{"formula": "NNb", "sg": "P-6m2", "case": "nitrogen-site iron (Fe_N), rich limits from the elemental reference phases or the onset of spontaneous vacancy formation, neglecting secondary compound phases", "xc": "PBEsol on r2SCAN geometries", "remark": "not checked against measurements", "solution energy (Nb-rich, Fe from bulk Fe) [eV]": 5.66, "solution energy (N-rich, Fe from bulk Fe) [eV]": 8.32}
{"formula": "m-HfO2", "case": "hafnium-site scandium adjacent to an oxygen vacancy (Sc_Hf–V_O), charge 0, spin 1/2, on the O site with 3 Hf at a mean 2.08 Å, about C1 symmetry, nucleus: O with 3 Hf at 2.05 to 2.11 Å, 2.11 Å from the atom with the most spin", "xc": "HSE06", "principal ¹⁷O hyperfine value (smallest in size) [MHz]": -1.84, "principal ¹⁷O hyperfine value (middle in size) [MHz]": -2.31, "principal ¹⁷O hyperfine value (largest in size) [MHz]": -11.5, "core-polarization part of the isotropic ¹⁷O hyperfine coupling [MHz]": 1.33}